Computed values

Zr5Al3 (space group I4/mcm), (101) surface, 12.0 Å film by r2SCAN+SOC -> electron work function 3.74 eV [expt.: Zr5Al3 (phase not stated): work function 3 eV (1550 K, approximate)]
tetragonal TiNi₄ (110) surface (space group I4/m), 4.0 Å thick layer by HSE12s -> electron work function 4.41 eV
orthorhombic V₄Pd (100) surface (space group Fmmm), 10.7 Å thick layer by DFT-r2SCAN -> surface formation energy 2.54 J m-2
rhombohedral CoPdNi₅ (space group R3m) by EAM (force field) -> bulk modulus B0 169 GPa
orthorhombic BaSrPbF₆ (space group Imm2) by DFT-PBEsol -> bulk modulus B0 69 GPa
monoclinic Ti₄Nb₃N₇ (space group C2/m), neutral N vacancy (site 1 of 4), 42-atom supercell by DFT-r2SCAN -> DOS near EF (about ±0.4 eV) 0.407 states/eV per atom
trigonal AgZnGa (11-20) surface (space group P3m1), 5.8 Å thick layer by DFT-PBEsol (remark: doubtful) -> DOS near EF (about ±0.2 eV) 0.361 states/eV per atom
monoclinic Ba₂Ir₂BGe₂ (010) surface (space group C2/m), 4.3 Å thick layer by DFT-r2SCAN -> surface formation energy 1.06 J m-2
orthorhombic ScHfNi (001) surface (space group Pnma), 11.4 Å thick layer by PET-OMat-S (machine-learned potential) -> surface formation energy 1.51 J m-2
cubic Sr₂MgAg (space group Fm-3m), Cd at the Mg position, 1/8 substitution by DFT-HSE06 -> substitution energy E_sub -0.64 eV
trigonal BaIrSbO₆ (space group P312), neutral O vacancy, 27-atom supercell, referenced to the pure elements by DFT-HSE06 (remark: doubtful: it includes the strain energy of another functional's geometry) -> energy of formation 3.07 eV
TiMo3Si2C6 (space group P3m1), Nb substituting for Ti, 1 in 4 by DFT-r2SCAN -> length of lattice vector a 3.160 Å, c-axis length 16.69 Å, mean dopant–neighbour distance over the 4 closest atoms 2.041 Å, relative change in volume per atom 0.327 %
orthorhombic ordered Cd₀.₂₅Hg₀.₇₅S₀.₂₅Se₀.₇₅ (space group Amm2) by SCAN+rVV10 -> enthalpy of formation -0.31 eV/atom
MoRu2Ni2 (space group I4mm) by DFT-r2SCAN -> length of lattice vector a 2.623 Å, c-axis length 18.52 Å, mass density 10.83 g/cc, mean nearest-neighbor separation 2.578 Å, shortest interatomic distance d_min 2.555 Å
trigonal CsMnBiCl₆ (space group P312), neutral Cl vacancy, 27-atom supercell by DFT (LDA) (remark: doubtful: the run may have ended in a false, metastable or unconverged electronic or spin state) -> net spin magnetization integrated over the cell 16 μ_B
orthorhombic ordered Mg₀.₂Cd₀.₂Hg₀.₆Te (010) surface (space group Imm2), 9.2 Å thick layer by AM05 -> electron affinity (EA) 3.84 eV